When the first intermediate in the aqueous cleavage of the Si-Si bond of Si(OH)3-SiH2F (a cluster model of silicon) by HF2⁻ (3 further explicit waters, etchant at 1 mol/L, associative path; at this point: adduct) is calculated with B3LYP-D4/C-PCM, the Si-Si distance (bond to the leaving group) is 2.338 Å, the Si-F distance (new bond) is 1.819 Å and the angle between the new bond and the bond to the leaving group is 80 degrees.

When a pair of substitutional tungsten (replacing molybdenum) and interstitial oxygen atoms in molybdenum (Mo) (Im-3m) (108-site supercell, 4.85 Å apart, sharing 1 host neighbour, O beside 6 Mo) is calculated with RPBE on rescaled r2SCAN geometries (remark: not checked against measurements), the binding energy (positive if they attract) is 0.008 eV.

We ran r²SCAN on interstitial F at the coincidence interface of Al-terminated θ-CuAl2(001) with Ti(0001) (one solute atom per 1.08 nm², matched at 3:15 surface cells, rotated by 15°, Ti strained by 0.1% and -3.6%) (remark: not checked against measurements; an idealized interface, with no sites tried inside the Ti; the partner has distorted; may depend strongly on the coverage; the host has moments that may be an artifact; the interface was relaxed in a higher electronic state) and found that its segregation energy from an interstitial site in bulk CuAl2 (negative if bound) (most stable site) is -0.66 eV.

When the loss of one O atom from adsorbed CH3C(O)CC(CH3)O to the Co/Si-terminated CoSi2(110) surface, leaving CH3CCC(CH3)O* and O* is calculated with RPBE//rev-vdW-DF2 (remark: not checked against measurements; the surface itself rearranges), the reaction energy (each species adsorbed separately) is -1.11 eV.

When interstitial Ni in 2H-MoTe2 (P63/mmc) is calculated with DD-RSH-CAM (remark: a lower state may be missing; this method missed its lab check on levels), the zero phonon line (hole capture at charge +1) is 0.59 eV and the relaxation energy (hole capture at charge +1) is 0.62 eV.

When Cd on Sb's site in rhombohedral Sb2Te3 (R-3m) is calculated with r2SCAN+rVV10, the Bader charge of the Cd atom (defect charge -1) is 0.62 e.

When an O atom (bonded to 4 Zn; 3.89 Å from the defect) at interstitial H (charge -1; as H on metal; nearest metals Zn at 1.6 Å, Zn at 1.7 Å, Zn at 3.1 Å, Zn at 3.5 Å and Ga at 3.5 Å) in a-Ga-Zn-O (cation ratio Ga:Zn = 1:5) is calculated with LAK on r2SCAN geometries (remark: such values missed their lab check; a learned potential made the glass; usually not the lowest form at this charge; includes a lasting rearrangement of the glass), the quadrupole coupling C_Q of ¹⁷O is -1.58 MHz.

When the complex formed by a N vacancy and a substitutional S impurity at the N site in c-boron nitride (charge +1, spin 1/2, about Cs symmetry, nucleus: N with 4 B at 1.55 to 1.58 Å, 3.14 Å from the atom with the most spin, mean of 2 alike) is calculated with HSE (remark: a lower, rearranged state exists), the principal ¹⁴N hyperfine value (smallest in size) is 9.94 MHz, the principal ¹⁴N hyperfine value (middle in size) is 10.1 MHz, the principal ¹⁴N hyperfine value (largest in size) is 13.0 MHz and the core-polarization part of the isotropic ¹⁴N hyperfine coupling is -0.59 MHz.

We ran HSE06 (partly with r2SCAN force constants) + T-matrix and Boltzmann transport on interstitial F in alpha-Al2O3 (R-3c) (charge +1, no free-carrier scattering, 1e20 defects/cm³) (remark: the same calculation in r2SCAN missed its lab check on dopants that give free carriers; the defect's scattering is probably a little low; may not be converged in the phonon mesh) and found that its lattice thermal conductivity at 300 K (perpendicular to c) is 27.4 W/(m K) and its lattice thermal conductivity at 300 K (along c) is 29.7 W/(m K).

When the aqueous cleavage of the Si-Si bond of SiH(SiH3)2-SiH3 (a cluster model of silicon) by HF2⁻ (6 further explicit waters, etchant at 1 mol/L, associative path) is calculated with ωB97M-V/SMD//B3LYP-D4 (remark: this method missed its lab check; no saddle was found, so a constrained structure stands in for it), the electronic energy of the second transition state relative to the separated reactants (Si-Si breaks) is 83.5 kJ/mol.

When the reaction Ga(CH3)3(g) + H* → Ga(CH3)2* + CH4(g) (exchange with a surface group; the two bonds swap partners) at a surface Ge atom next to Si on H-passivated Si(001)-2×1 (2.36 nm² cell) is calculated with transition-state theory on HSE06-D3(BJ)//r2SCAN+rVV10 with a ωB97M-V cluster correction (remark: not checked against measurements), the log10 of the rate of crossing the barrier in s⁻¹ (from the gas at 1 Torr, per free site, 400 °C) is -4.4, the log10 of the rate of crossing the barrier in s⁻¹ (from the gas at 1 Torr, per free site, 600 °C) is -3.0, the log10 of the rate of crossing the barrier in s⁻¹ (from the gas at 1 Torr, per free site, 800 °C) is -2.2, the log10 of the rate of crossing the barrier in s⁻¹ (from the gas at 1 Torr, per free site, 1000 °C) is -1.5, the log10 of the rate constant of crossing the barrier in s⁻¹ (from the adsorbed state, 400 °C) is 3.6 and the log10 of the rate constant of crossing the barrier in s⁻¹ (from the adsorbed state, 600 °C) is 5.5.

When a surface Rh atom (bonded to 9 Rh, and to W of the adsorbate; 0.1 Å above the adsorbate-free surface's top heavy atom; one of 2 alike) beside the adsorbed product of the step WCl4* → WCl3* + Cl* (earlier: WCl5 dissociates at its bond to Cl) on clean Rh(111) surface (coverage 1.01 per nm²) is calculated with r2SCAN+rVV10 (remark: the product may have lower forms), the shortest bond length Rh-Rh is 2.58 Å, the longest bond length Rh-Rh is 2.90 Å and the bond length Rh-W (to the adsorbate) is 2.35 Å.

We ran r2SCAN+rVV10//rev-vdW-DF2 on solid Fe(C11H23ClGeN2)(CO)4 (C11H23ClGeN2 has SMILES CC(C)[N]1C(C(C)(C)C)=[N+](C(C)C)[Ge-]1[Cl]) (molecular crystal, space group Pbca, 8 formula units per primitive cell) (remark: the same calculation in rev-vdW-DF2 missed its lab check on differences between like compounds) and found that its static sublimation energy (no vibrations) is 131.6 kJ/mol and its sublimation enthalpy at 298 K (estimated as the static energy minus 2RT) is 126.7 kJ/mol.

We ran G0W0@ωB97X-D3(BJ)//ωB97X-D3(BJ) on gaseous POBr (name: bromooxophosphorus) (remark: not checked against measurements) and found that its binding energy of occupied level 6 (counted from the highest, with levels of like energy grouped) is 25.0 eV and its binding energy of occupied level 7 (counted from the highest, with levels of like energy grouped) is 31.6 eV.

We ran r2SCAN+rVV10 on Se-substitutional W in freestanding ML 2H-MoSe2 (remark: not checked against measurements) and found that its formation energy when neutral (from bcc W and solid Se) is 6.18 eV.

We ran r²SCAN on an O atom (bonded to 1 In, 1 Ga and 2 Zn; 3.78 Å from the defect) at interstitial H (charge -1; as H on metal; nearest metals Ga at 1.6 Å, Zn at 1.8 Å, In at 2.5 Å, Zn at 2.7 Å and Ga at 3.1 Å) in amorphous 4:1:1 indium-gallium-zinc oxide (remark: such values missed their lab check; a learned potential made the glass; usually not the lowest form at this charge; includes a lasting rearrangement of the glass) and found that its quadrupole coupling C_Q of ¹⁷O is -3.21 MHz and its field-gradient asymmetry η is 0.76.

When SiH3CH3 adsorbed on Ni/Si-terminated NiSi(111) precovered with 5.2 CH3 per nm² (1.16 nm² cell) is calculated with rev-vdW-DF2, the C-H bond length within the adsorbate is 1.10 Å, the C-Si bond length within the adsorbate is 1.88 Å and the longest Si-H bond length within the adsorbate is 1.50 Å.

When V_O with added N near the a-HfO2/a-InGaZn4O7 interface (0.2 Å into the amorphous HfO2 from interface 1) is calculated with HSE (remark: one site in one model; one charge is only metastable; includes a wider rearrangement of the stack; this method missed its lab check), the transition level above valence band of amorphous InGaZn4O7 (+1/0) is 3.47 eV and the transition level above valence band of amorphous InGaZn4O7 (+1/-1) is 2.68 eV.

When an MFM capacitor at V = 0 (film: Pca21 ZrO2 (001), both electrodes: Mo (110)) (8 cation planes thick, bcc Mo strained to fit the film, abrupt single-domain model, polarization counted from cubic fluorite, with 1/2 O added and 1/2 H added for each outermost cation at its top interface, polarized away from the top interface, at the interface that the polarization points away from) is calculated with r2SCAN+rVV10 (remark: not checked against measurements), the greatest height of the film's O beyond its outermost cations is 1.82 Å.

When an O atom (bonded to 3 Ir of the surface; one of 2 alike) of the adsorbed product of the step O2 → O* + O* (O2 dissociates at its O-O bond) on clean Ir(111) surface (coverage 0.98 per nm²) is calculated with r2SCAN on r2SCAN+rVV10 geometries (remark: the product may have lower forms), the Bader charge of O (ground state) is -0.76 e, the Bader charge of O (with the core hole, counting its charge) is -0.62 e and the adsorbate's gain of Bader electrons with the core hole (which overstates the charge transfer) is 0.86.

We ran RPBE on r2SCAN geometries on an extra La atom in amorphous Ru50Zr50 (relaxed from the largest voids, mean over sites) (remark: not checked against measurements; a learned potential made the glass) and found that its solution energy (against bulk La) is 1.20 eV and its solution energy at the easiest hop's saddle (against bulk La) is 2.53 eV.

When a surface O atom (bonded to H and 2 La, and to Ta of the adsorbate; donating an H bond to O; 0.1 Å above the adsorbate-free surface's top heavy atom) beside the adsorbed product of the step O-H* + Ta(NMe2)5 → O-Ta(NMe2)4* + HNMe2 on hydroxylated hexagonal La2O3(0001), with 10.0 OH per nm² (coverage 0.83 per nm²) is calculated with r2SCAN ΔSCF on r2SCAN+rVV10 geometries (remark: its lab check passed, but had no case like this; one of several forms of this termination; the surface is metastable, as it has a lower form; the product may have lower forms; a little less sure, as it converged slowly), the core-level O 1s binding energy (from the vacuum level of the adsorbate-free surface, calibrated to one measured line) is 534.64 eV.

We ran PBEsol ΔSCF on r2SCAN+rVV10 geometries on a C atom (in C2H6Al; bonded to 3 H and Al, and to W of the surface) of the adsorbed product of the step AlHMe2 → AlMe2* + H* on clean W(110) surface (coverage 0.88 per nm²) (remark: not checked against measurements; the product may have lower forms) and found that its core-level C 1s binding-energy shift (relative to C bonded to 3 H and Al in gaseous AlHMe2, after adding the adsorbate-free surface's work function) is -1.35 eV.

We ran GGA-PBEsol on polar orthorhombic (Pca21) Hf0.5Zr0.5O2 with Tb on 18.8% of the cation sites and compensating vacancies on 4.69% of the O sites (stress-free, one quasi-random Hf13Zr13Tb6O61 cell, single domain, axis 1 the long one and 3 along the polarization as counted from fluorite) (remark: not checked against measurements; the polar phase is strongly distorted; a more distorted form of the stress-free polar phase is lower) and found that its elastic constant C11 is 304 GPa, its elastic constant C22 is 364 GPa, its elastic constant C33 is 351 GPa, its elastic constant C23 is 131 GPa, its elastic constant C13 is 102 GPa and its elastic constant C12 is 132 GPa.

When the complex formed by a substitutional Sr impurity at the Hf site and a substitutional Nb impurity at the Hf site in monoclinic hafnium oxide (P21/c) (charge 0, spin 1/2, about C1 symmetry, nucleus: Nb with 7 O at 1.83 to 2.27 Å, part of the defect, 3.87 Å from the atom with the most spin) is calculated with HSE (remark: transition-metal guests' couplings missed their lab check; this charge is never the stable one), the principal ⁹³Nb hyperfine value (smallest in size) is 0.18 MHz, the principal ⁹³Nb hyperfine value (middle in size) is -0.50 MHz, the principal ⁹³Nb hyperfine value (largest in size) is -0.54 MHz and the core-polarization part of the isotropic ⁹³Nb hyperfine coupling is 0.02 MHz.

We ran r2SCAN+rVV10 on a wurtzite Ga0.67Sc0.33N(0001) film sandwiched between two Ir(111) electrodes under short-circuit boundary conditions (8 cation planes thick, ordered alloy with zigzag chains of the rarer cation, fcc Ir strained to fit the film, abrupt single-domain model) (remark: not checked against measurements) and found that its out-of-plane polarization in the film's middle as a share of the bulk's is 102 %.

We ran r²SCAN on an O atom (bonded to 4 In; 3.84 Å from the defect) at interstitial H (charge -1; as a hydroxyl; nearest metals In at 2.4 Å, In at 2.7 Å, In at 2.7 Å, In at 3.3 Å and In at 3.4 Å) in a-In-Zn-O (cation ratio In:Zn = 2:1) (remark: not checked against measurements; a learned potential made the glass; it may ionize in a larger cell; metals trap two of the electrons, and in HSE06 such forms are almost never as stable as charge +1; without the cell's charged background, about 0.2 eV higher per unit of positive charge; with the core hole its sign may differ) and found that its initial-state O 1s binding-energy shift (relative to its element's mean in the defect-free film) is 0.32 eV and its initial-state O 1s binding-energy shift (relative to the same atom without the defect) is 0.02 eV.

We ran PBEsol ΔSCF on r2SCAN geometries on the complex formed by a substitutional Ti impurity at the Ga site and a substitutional N impurity at the O site in beta-gallium oxide (charge 0, on the O site with 3 Ga at 1.84 to 1.94 Å and the Ga site with 6 O at 1.94 to 2.07 Å, atom: Ga with 1 N at 1.85 Å and 3 O at 1.85 to 1.88 Å, 1.9 Å from the defect) (remark: such values missed their lab check, which had only other elements) and found that its core-level Ga 2p binding-energy shift (relative to the same site in the perfect crystal) is -0.35 eV and its core-level Ga 2p binding-energy shift (relative to the mean over Ga's sites in the perfect crystal) is -0.29 eV.

When an O atom (bonded to 3 In and 1 Ga at 1.89 to 2.41 Å) in a-In-Ga-O (cation ratio In:Ga = 3:1) (defect-free, quenched sample 8) is calculated with r²SCAN (remark: such values missed their lab check; a learned potential made the glass), the quadrupole coupling C_Q of ¹⁷O is -2.35 MHz and the field-gradient asymmetry η is 0.50.

When an O vacancy near the o-Hf0.5Zr0.5O2(100)/a-Al2O3 interface (0.7 Å into the amorphous Al2O3 from interface 1) is calculated with r²SCAN (remark: one site in one model; shallow levels aren't counted; a lower structure may be missing), the stable charge with the Fermi level at the VBM of orthorhombic Hf0.5Zr0.5O2 is 2 e and the stable charge with the Fermi level at the CBM of orthorhombic Hf0.5Zr0.5O2 is 0.00 e.

We ran r2SCAN with half a core hole on an O atom (of a hydroxyl; neighbours Zn at 2.02 Å (which has 4 O), In at 2.16 Å (5 O), In at 2.34 Å (6 O); H at 1.010 Å; 1.01 Å from the defect) at interstitial H (charge +1; as a hydroxyl; nearest metals Zn at 2.4 Å, Zn at 2.6 Å, Zn at 2.6 Å, In at 2.7 Å and In at 2.8 Å) in amorphous In-Zn oxide (In:Zn = 1:2) (1 eV broadening, energy scale calibrated to ZnO's measured peak) (remark: not checked against measurements; a learned potential made the glass) and found that its peak cross-section of the O K-edge absorption (1st of 3 peaks) is 0.69 Mb, its peak cross-section of the O K-edge absorption (2nd of 3 peaks) is 0.78 Mb and its peak cross-section of the O K-edge absorption (3rd of 3 peaks) is 1.66 Mb.

We ran a mean-field microkinetic model on r2SCAN+rVV10//rev-vdW-DF2 (worse than guessing on published processes) on thermal ALD of Ru on Ru(10-15) using Ru(chd)(CO)3 and H2 (doses: 10 Pa for 2 s then 100 Pa for 10 s, with 5 s purges, chd: 1,3-cyclohexadiene) (remark: this model missed its lab check; every site acts as a step edge in the model; the precursor already loosens a ligand as it lands; the model has no sink for the precursor's carbon, so any that stays limits growth; unlimited, CVD-like growth from an endless supply of gas, with solid C favoured) and found that its net Ru growth per cycle (300 °C) is 90 atoms/nm² and its net Ru growth per cycle (400 °C) is 7200 atoms/nm².